Computed values

formula; space group; case; theory; remark; ΔE^f (q = -1, EF = Ev, hydrostatic, ΔV/V0 = -1.5%) [meV]; ΔE^f (q = -1, EF = Ev, hydrostatic, ΔV/V0 = +1.5%) [meV]; change in defect formation energy at -2% biaxial strain in the (001) plane for charge state -1, with the Fermi level at the VBM [meV]; change in defect formation energy at +2% biaxial strain in the (001) plane for charge state -1, with the Fermi level at the VBM [meV]; formation energy at -1% strain under [100] uniaxial stress relative to the unstrained crystal, charge state -1, energetically most favourable orientation, Fermi level at the valence band maximum [meV]; formation energy at +1% strain under [100] uniaxial stress relative to the unstrained crystal, charge state -1, energetically most favourable orientation, Fermi level at the valence band maximum [meV]
β-Si3N4; P63/m; Hf on Si's site next to Si on N's site, in its lowest form at each charge; DFT-HSE06; "the pair may not be bound; not checked against measurements"; 338; -342; 669; -729; -32; -186